Simulation summary

Crystal; System; Theory; Remark; Net Sc growth per cycle (400 °C) [atoms/nm²]
thermal ALD of ScSi on Sc/Si-terminated ScSi(010) (axes c < a < b) from Sc(MeCp)3, then SiHCl3, then H2; doses: 10 Pa for 2 s then 100 Pa for 10 s then 100 Pa for 10 s, with 5 s purges; a mean-field microkinetic model on rev-vdW-DF2 (worse than guessing on published processes); "this model missed its lab check; the model has no silicide that is richer in Si; growth from the precursor alone may be false; the precursor already loosens a ligand as it lands; the model has no sink for the precursor's carbon, so any that stays limits growth; some by-products' volatility is assumed; saturation is unsure, as dense layers rebuild the surface; self-limited growth, with solid C favoured"; 0.38